| Crystal | Case | Method | Remark | Length of the new O-Co bond in the product [Å] |
|---|---|---|---|---|
| wz-CoO(0001) with 5.7 bridging OH nm⁻², as a model of the native oxide on cobalt | reaction C2H5O* + H2O → EtOH + OH* at a full inhibitor layer of ethanol (bound by EtOH + OH* → C2H5O* + H2O; 5.7 per nm²), 1.40 nm² cell | r2SCAN+rVV10 | the reference surface relaxed to a lower form | 2.00 |